{"formula": "CS2", "sg": "Pbcn", "case": "at 1.5 GPa", "xc": "HSE06+D3(BJ)", "remark": "doubtful: it includes the strain energy of another functional's geometry", "enthalpy relative to the P42/mnm structure [meV/atom]": -9.79}
{"formula": "In3Rh", "sg": "Cmcm", "case": "4 GPa", "xc": "DFT-LDA", "remark": "doubtful: it includes the strain energy of another functional's geometry", "enthalpy relative to the P42/mnm structure [meV/atom]": -22.76}
{"formula": "CO2 (carbon dioxide)", "sg": "Fm-3m", "case": "4 GPa", "xc": "RPA@r2SCAN", "enthalpy relative to the P42/mnm structure [meV/atom]": 3673}
{"formula": "CSe2 (carbon diselenide)", "sg": "P4_2/mnm", "case": "p = 2 GPa, P41212 before relaxation", "xc": "DFT-LDA", "enthalpy relative to the P42/mnm structure [meV/atom]": 0.44}
{"formula": "S (elemental sulfur)", "sg": "P4_12_12", "case": "4 GPa", "xc": "PET-OMat-S (machine-learned potential)", "remark": "doubtful: it includes the strain energy of another functional's geometry", "enthalpy relative to the P42/mnm structure [meV/atom]": -21.41}
{"formula": "CTe2 (carbon ditelluride)", "sg": "P4_12_12", "case": "2 GPa", "xc": "HISS", "remark": "doubtful: it includes the strain energy of another functional's geometry", "enthalpy relative to the P42/mnm structure [meV/atom]": -296.3}